{"compound": "SrMg6Au4", "space_group": "P-6m2", "system": "neutral Mg vacancy (11-fold site), 33-atom cell", "method": "r²SCAN", "electronic DOS in a window of about ±0.4 eV centered on the Fermi energy [states/eV per atom]": 0.398}
{"compound": "monoclinic SrN", "space_group": "C2/m", "method": "BEEF-vdW", "electronic DOS in a window of about ±0.4 eV centered on the Fermi energy [states/eV per atom]": 0.483}
{"compound": "monoclinic Y6AsSe5", "space_group": "C2/m", "system": "point defect Cl(Se) (site 2 of 3), 1/15 substitution", "method": "PBEsol", "electronic DOS in a window of about ±0.4 eV centered on the Fermi energy [states/eV per atom]": 0.465}
{"compound": "orthorhombic HfZr2Ru3Co3Al3", "space_group": "Imm2", "method": "LDA", "electronic DOS in a window of about ±0.4 eV centered on the Fermi energy [states/eV per atom]": 0.306}
{"compound": "tetragonal Sr2Cu4GaSn3", "space_group": "P-4m2", "system": "neutral point defect v(Sn) (4-fold site), supercell size: 30 atoms", "method": "HSE06", "electronic DOS in a window of about ±0.4 eV centered on the Fermi energy [states/eV per atom]": 0.377}
{"compound": "FeIr6Pt", "space_group": "P4/mmm", "system": "Co substituting for Ir (next to 2 Fe, 8 Ir and 2 Pt), 1 in 24", "method": "PBEsol", "remark": "doubtful", "electronic DOS in a window of about ±0.4 eV centered on the Fermi energy [states/eV per atom]": 1.118, "degree of spin polarisation around E_F [%]": -2.88, "total spin moment m_s of the cell [Bohr magnetons]": 1.508, "maximum local spin moment [Bohr magnetons]": 2.112}
{"compound": "Ta3W2Mo3", "space_group": "R-3m", "method": "r2SCAN+SOC", "electronic DOS in a window of about ±0.4 eV centered on the Fermi energy [states/eV per atom]": 0.531}
{"compound": "full-Heusler VRu2Ga", "method": "SOGGA", "electronic DOS in a window of about ±0.4 eV centered on the Fermi energy [states/eV per atom]": 0.325}
{"compound": "monoclinic MgZr3Pt2PdIn2", "space_group": "Cm", "system": "neutral point defect v(Zr) (13-fold site), supercell size: 27 atoms", "method": "EV93", "electronic DOS in a window of about ±0.4 eV centered on the Fermi energy [states/eV per atom]": 0.615}
{"compound": "rhombohedral Zr4NbC5", "space_group": "R-3m", "method": "optB88-vdW", "electronic DOS in a window of about ±0.4 eV centered on the Fermi energy [states/eV per atom]": 0.238}
{"compound": "Sr2Pd3ZnSi4", "space_group": "C222", "method": "PBEsol", "electronic DOS in a window of about ±0.4 eV centered on the Fermi energy [states/eV per atom]": 0.406}
{"compound": "A15 Nb3Al", "system": "point defect Bi(Nb), 1/24 substitution", "method": "r²SCAN", "electronic DOS in a window of about ±0.4 eV centered on the Fermi energy [states/eV per atom]": 0.946}
{"compound": "tetragonal Ca4Cu", "space_group": "P-421c", "system": "point defect Zn(Cu), 12.5% Zn doping", "method": "HSE06", "electronic DOS in a window of about ±0.4 eV centered on the Fermi energy [states/eV per atom]": 0.786}
{"compound": "Nb2Si3C5", "space_group": "P3m1", "system": "Sb substituting for Si (site 3 of 3), 8.33% Sb", "method": "r²SCAN", "electronic DOS in a window of about ±0.4 eV centered on the Fermi energy [states/eV per atom]": 0.324}
{"compound": "tetragonal Cd2Sn2Se3Te", "space_group": "P4mm", "method": "r²SCAN", "electronic DOS in a window of about ±0.4 eV centered on the Fermi energy [states/eV per atom]": 0.151}
{"compound": "tetragonal Y2IrNi3As4", "space_group": "P-4m2", "system": "neutral point defect Ir(i), supercell size: 30 atoms", "method": "r²SCAN", "remark": "doubtful: a label or description may not fit the structure that was computed", "electronic DOS in a window of about ±0.4 eV centered on the Fermi energy [states/eV per atom]": 0.433}
{"compound": "orthorhombic SrAg2Al5", "space_group": "Immm", "method": "BEEF-vdW", "electronic DOS in a window of about ±0.4 eV centered on the Fermi energy [states/eV per atom]": 0.301}
{"compound": "Ca4Al2N", "space_group": "I41/amd", "method": "r2SCAN+D3(BJ)-ATM", "electronic DOS in a window of about ±0.4 eV centered on the Fermi energy [states/eV per atom]": 0.339}
{"compound": "ζ′-Au5Sn", "system": "point defect Bi(Sn), 1/4 substitution", "method": "HSE06", "electronic DOS in a window of about ±0.4 eV centered on the Fermi energy [states/eV per atom]": 0.242}
{"compound": "tetragonal Ca2Pt3CuGa4", "space_group": "P-4m2", "system": "neutral point defect Ga(Pt) (4-fold site), supercell size: 30 atoms", "method": "r2SCAN-L", "electronic DOS in a window of about ±0.4 eV centered on the Fermi energy [states/eV per atom]": 0.450}
{"compound": "BaIrNiAs2", "space_group": "I-4m2", "system": "neutral Ba vacancy, 25-atom cell", "method": "HSE06", "electronic DOS in a window of about ±0.4 eV centered on the Fermi energy [states/eV per atom]": 0.561}
{"compound": "L10 VIr", "system": "point defect Mo(Ir), 1/16 substitution", "method": "r²SCAN", "electronic DOS in a window of about ±0.4 eV centered on the Fermi energy [states/eV per atom]": 0.912}
{"compound": "trigonal TaNbN2", "space_group": "P3m1", "system": "point defect Sn(Nb) (site 1 of 4), 25% Sn doping", "method": "r²SCAN", "electronic DOS in a window of about ±0.4 eV centered on the Fermi energy [states/eV per atom]": 0.330}
{"compound": "rhombohedral Sn3P4", "space_group": "R-3m", "system": "neutral point defect v(P) (site 2 of 2), supercell size: 28 atoms", "method": "HSE06", "electronic DOS in a window of about ±0.4 eV centered on the Fermi energy [states/eV per atom]": 0.219}